First-principles data

When C10H16BrCuN4S2 in C2/c is calculated with r²SCAN+rVV10, the volume per atom is 11 Å³ per atom.
We ran r2SCAN on Na2PuGeS4 in P2/m and found that its volume per atom is 22 Å³ per atom.
We ran r²SCAN+rVV10 on SnNb2Te4 in P2_1/c and found that its volume per atom is 28 Å³ per atom.
When LaTeO4Cl in C2/m is calculated with r2SCAN, the volume per atom is 20 Å³ per atom.
When Rh8Al in I4/mmm is calculated with r2SCAN, the volume per atom is 14 Å³ per atom.
We ran r²SCAN+rVV10 on RbAgAuBr6 in P1 and found that its volume per atom is 33 Å³ per atom.
We ran r2SCAN on ordered NiSn0.5Ge0.5 in Pbcm and found that its volume per atom is 15 Å³ per atom.
When ZrGaAl in P-6m2 is calculated with r2SCAN, the volume per atom is 18 Å³ per atom.